Compound, Case, Theory, Remark, Result
"methylated a-SiO2 representing SiOCH, with surface densities of 2.8 nm⁻² for Si-CH3 and 1.4 nm⁻² for OH", "reaction Ru(tmm)(CO)3 → Ru(tmm)(CO)2* + CO (Ru(tmm)(CO)3 = tricarbonyl(trimethylenemethane)ruthenium) at a full inhibitor layer of butyltrihydroxysilane (bound by Si(nBu)(OH)3 → SiC4H11O3* + H*; 2.8 per nm²), 1.45 nm² supercell, gas pressure 10 Pa", transition-state theory on r2SCAN+rVV10, "not checked against measurements; a surface atom is drawn up, over an unknown barrier; an unconfirmed saddle; one patch of a glass that a learned potential made; the slab may have a lower form; with estimated vibrations", log10 of the prefactor of the reaction from the adsorbed state in s⁻¹ (250 °C) 13.1; log10 of the rate constant of the reaction from the adsorbed state in s⁻¹ (250 °C) -7.5
reaction Ru(MeCp)2(g) + 5 chd(g) → Ru(s) + 5 C6H6(g) + 6 C2H4(g), "chd: 1,3-cyclohexadiene", RPBE//rev-vdW-DF2, "this method missed its lab check, putting depositions too far uphill", electronic reaction energy -1.08 eV; reaction free energy with each gas at 1 bar (200 °C) -5.15 eV; reaction free energy with each gas at 1 bar (300 °C) -5.91 eV; reaction free energy with each gas at 1 bar (400 °C) -6.68 eV